Computed values

β-Si3N4(0001) terminated with 6.0 NH2 and 6.0 NH groups per nm², reaction N-H* + N-Ga(NH2)2* → (N)2Ga(NH2)* + NH3 (condensation; following N-H* + GaMe3 → N-GaMe2* + CH4 and then N-GaMe2* + NH3 → N-GaMe(NH2)* + CH4 and then N-GaMe(NH2)* + NH3 → N-Ga(NH2)2* + CH4; the grafted Ga is bonded to one N and one NH2 of the surface), lateral cell size 1.50 nm² by r2SCAN+rVV10 (remark: the saddle covers only part of the step) -> transition-state shift in the cell's outward dipole with respect to the surface before the reaction step 0.45 e Å
α-cristobalite SiO2(101) at a hydroxyl coverage of 4.9 nm⁻² (one OH per silanol Si), reaction Zn-O-H* + SiH3(NiPr2) → Zn-O-SiH3* + HNiPr2 (next cycle's ligand exchange; following O-H* + ZnMe2 → O-ZnMe* + CH4 and then O-ZnMe* + H2O → O-Zn(OH)* + CH4; the grafted Zn is bonded to one O and one OH of the surface), lateral cell size 1.63 nm² by r2SCAN+rVV10 (remark: the reference surface relaxed to a lower form) -> μ_after − μ_before for the surface in this step (per cell, outward component, without any gaseous product) -0.04 e Å